According to rev-vdW-DF2, Ta(CH3)2 on the Al-terminated (110) surface of Al3Ta (remark: this method missed its lab check) has an energy of formation from Ta(s), CH4(g) and H2(g) of 1.86 eV.
At the rev-vdW-DF2 level, CH3NCH_ads on iridium (111) (remark: this method missed its lab check) shows a ΔE_form with CH4, NH3 and H2 gases as the energy reference of 1.37 eV.
At the r2SCAN+rVV10//rev-vdW-DF2 level, CH3NC(CH3)(O)NCH3_ads on rhodium (111) (remark: the same calculation in rev-vdW-DF2 missed its lab check; the slab's lower magnetic state isn't used) shows a formation energy relative to CH4(g), NH3(g), H2O(g) and H2(g) of 4.44 eV.
At the optB88-vdW//rev-vdW-DF2 level, MoF adsorbed on Mo(111) (remark: the same calculation in rev-vdW-DF2 missed its lab check) shows an energy of formation from Mo(s), HF(g) and H2(g) of -1.65 eV.
According to HSE06 (relaxed in HSE06), the O2 interstitial in amorphous InGaZnO4 (at a site beside a void where it rests at charge 0 as a triplet O2 molecule, with O bonded to In at 2.62 Å, and O bonded to no metal, Fermi level at the conduction band minimum, against O2 gas) (remark: a learned potential made the glass; not checked against measurements, and a related check on crystals missed; without dispersion; one site in one model; includes a lasting rearrangement of the glass) has a formation energy of the defect in the -2 charge state of -0.68 eV.
At the RPBE//rev-vdW-DF2 level, the CH2–ScSi(010) adsorption system (scandium/silicon surface termination, Miller indices in the c < a < b setting) (remark: the same calculation in rev-vdW-DF2 missed its lab check; the program warned about an electronic state) shows a formation energy relative to CH4(g) and H2(g) of 1.54 eV.
At the HSE06 (relaxed in HSE06) level, amorphous indium zinc oxide (In:Zn = 2:1 in atomic ratio) with interstitial oxygen (at a site where it rests at charge 0 as a peroxide ion, with O bonded to In at 2.17 Å, In at 2.18 Å, and O bonded to In at 2.14 Å, In at 2.26 Å, Fermi level at the conduction band minimum, against ½O2) (remark: a learned potential made the glass; not checked against measurements, and a related check on crystals missed; one site in one model) shows a formation energy of the defect in the -1 charge state of 0.47 eV and a formation energy of the defect in the -2 charge state of -0.50 eV.
According to rev-vdW-DF2, Si(ads) on Ru(10-11) (remark: this method missed its lab check) has a formation energy relative to SiH4(g) and H2(g) of -2.08 eV.
At the rev-vdW-DF2 level, CHCHCCHCHC adsorbed on Co(0001) (remark: this method missed its lab check) shows a formation energy relative to CH4(g) and H2(g) of 6.39 eV.
According to r2SCAN+rVV10//rev-vdW-DF2, adsorbed CH3O on the Si-terminated (011) facet of IrSi (axes chosen so that b < a < c) (remark: the same calculation in rev-vdW-DF2 missed its lab check) has a ΔE_form with CH4, H2O and H2 gases as the energy reference of -0.28 eV.
According to RPBE//rev-vdW-DF2, Rh(CH2CHCH)(CO)2 adsorbed on RhAl(110) exposing both Al and Rh atoms (remark: the same calculation in rev-vdW-DF2 missed its lab check) has a formation energy (reference phases: Rh(s), CH4(g), H2O(g), H2(g)) of 6.88 eV.
According to optB88-vdW//rev-vdW-DF2, cyclo[CCHCHCHCH] adsorbed on N-terminated ε-TaN(10-11) (remark: the same calculation in rev-vdW-DF2 missed its lab check) has a formation energy relative to CH4(g) and H2(g) of 3.80 eV.
According to HISS, a-HfO2/a-InGa3Zn2O8 interface with a nearby oxygen vacancy (1.0 Å into the amorphous HfO2 from interface 1, at a site bonded to 3 Hf, Fermi level at the VBM of amorphous InGa3Zn2O8, against O2 molecules) (remark: one site in one model; includes a wider rearrangement of the stack; a lower structure may be missing; not checked against measurements) has a formation energy, charge state +2 of -3.88 eV.
According to HSE06 hybrid DFT, interstitial F in amorphous In-Ga-Zn-O with an In:Ga:Zn atomic ratio of 3:1:2 (at a site where it rests at charge -1 as a fluoride ion, with F bonded to Zn at 1.96 Å, In at 2.20 Å, In at 2.54 Å, Fermi level at the conduction band minimum, against ½F2) (remark: a learned potential made the glass; not checked against measurements; one site in one model) has a formation energy of the defect in the -1 charge state of -3.06 eV.
According to HISS, one added water molecule (whole or as two hydroxyls) in amorphous In-Ga oxide (In:Ga = 3:1) (at a site beside a void where it rests at charge 0 as two hydroxyls, with O bonded to In at 2.08 Å, In at 2.18 Å, and O bonded to Ga at 2.02 Å, In at 2.11 Å, Fermi level at the conduction band minimum, against water vapour) (remark: a learned potential made the glass; not checked against measurements, and a related check on crystals missed; without dispersion; one site in one model) has a formation energy of the defect in the 0 charge state of -0.65 eV.
At the RPBE//rev-vdW-DF2 level, the Mo(HCl)(NH)Cl adsorbate on the mixed molybdenum/nitrogen termination of beta-Mo2N(001) (remark: the same calculation in rev-vdW-DF2 missed its lab check; some starts fell apart, so it may be short-lived) shows a formation energy (reference phases: Mo(s), HCl(g), NH3(g), H2(g)) of -0.85 eV.
According to RPBE//rev-vdW-DF2, Al(N(CH3)2)(dmap) adsorbed on Al/Ni-terminated NiAl(110) (dmap: 1-dimethylamino-2-propoxide) (remark: the same calculation in rev-vdW-DF2 missed its lab check) has a formation energy with Al(s), CH4(g), H2O(g), NH3(g) and H2(g) as reference species of 6.02 eV.
According to DD-PBE0, interstitial O in amorphous In-Ga-Zn-O with an In:Ga:Zn atomic ratio of 10:1:1 (at a site where it rests at charge 0 as a peroxide ion, with O bonded to In at 2.28 Å, In at 2.28 Å, and O bonded to Ga at 1.92 Å, In at 2.23 Å, In at 2.60 Å, Fermi level at the conduction band minimum, against ½O2) (remark: a learned potential made the glass; not checked against measurements, and a related check on crystals missed; one site in one model; includes a lasting rearrangement of the glass) has a formation energy of the defect in the -2 charge state of -0.84 eV.
According to optB88-vdW//rev-vdW-DF2, C_ad on the Co/Si-terminated (110) facet of CoSi2 (remark: the same calculation in rev-vdW-DF2 missed its lab check) has a formation energy relative to CH4(g) and H2(g) of 2.21 eV.
According to HISS, a-Al2O3/a-InGaZnO4 interface with a nearby oxygen vacancy (1.5 Å into the amorphous InGaZnO4 from interface 1, at a site bonded to 1 Ga + 2 In, Fermi level at the VBM of amorphous InGaZnO4, against O2 molecules) (remark: one site in one model; a nearby site is lower; a lower state of another sort isn't counted; a lower structure may be missing; not checked against measurements) has a formation energy, charge state +2 of -2.57 eV.
At the RPBE//rev-vdW-DF2 level, C2H5 on the Si-terminated (10-12) surface of TaSi2 (remark: the same calculation in rev-vdW-DF2 missed its lab check) shows a formation energy relative to CH4(g) and H2(g) of 1.35 eV.
At the rev-vdW-DF2 level, CHCHCH adsorbed on HfN(100) exposing both Hf and N atoms (remark: this method missed its lab check; the program warned about an electronic state) shows a formation energy relative to CH4(g) and H2(g) of 3.26 eV.
At the RPBE//rev-vdW-DF2 level, CH3CC adsorbed on NiSi(111) exposing both Ni and Si atoms (remark: the same calculation in rev-vdW-DF2 missed its lab check) shows a formation energy relative to CH4(g) and H2(g) of 4.36 eV.
According to HSE06 (relaxed in HSE06), the N2 interstitial in amorphous Ga2O3 (at a site beside a void where it rests at charge 0 as an N2 molecule, with N bonded to no metal, and N bonded to no metal, Fermi level at the conduction band minimum, against N2 gas) (remark: a learned potential made the glass; not checked against measurements; without dispersion; one site in one model) has a formation energy of the defect in the 0 charge state of 0.72 eV.